Formula	Symmetry	Case	Method	Remark	Result
FeF₄	No. 121	-	rVV10	-	largest spin moment on one atom 2.922 μB
SbNO	No. 9	-	DD-r2SCANH	-	theoretical band gap 3.6 eV
Lu₂BiO₂	No. 139	pressurized to 4 GPa	HSE	-	density of states within about 0.2 eV of the Fermi level 0.085 states/eV per atom
Ti₂Pt₂InSb	No. 122	biaxially strained by +2.4% in the (001) plane, cell otherwise fixed	HSE	-	theoretical smallest direct gap 1.184 eV; energy relative to the unstrained cell 21.58 meV/atom; mean in-plane stress, positive in tension 7.245 GPa
MnCu3Zn4	P4/mmm	-1.5% biaxial strain in the (100) plane	PBEsol+DMFT	-	largest lasting moment of a d shell in the paramagnet 2.592 μB; largest instantaneous moment of a d shell 2.960 μB
HfSe₃	No. 63	(010) biaxial strain, ε = +0.5%	HSE06+D3	-	theoretical smallest direct gap 1.257 eV; energy relative to the unstrained cell 0.463 meV/atom; mean in-plane stress, positive in tension 0.673 GPa
SrHfO₃	No. 167	-	r²SCAN	-	volume 14 Å³/atom
Lu₄Sc₂RhO₁₂	No. 1	-	vdW-DF-C09	doubtful: it includes the strain energy of another functional's geometry	formation energy -3.2 eV/atom